Calculated properties

We ran DFT-r2SCAN on the recoil ejection of Cl from the surface of rearranged form of amorphous Si3N4 with NH2 and NH, then modified (added HCl: 3.4 per nm²) (kick along the outward normal to the Cl atom, which has no covalent bonds to the surface and lies 1.36 Å below the highest atom, 1.16 nm² cell at 0 K) (remark: a learned potential made the glass) and found that its Cl-H distance at its nearest contact with the surface (before the kick) is 2.06 Å and its Bader effective charge of the struck chlorine atom before momentum transfer is -0.79 e.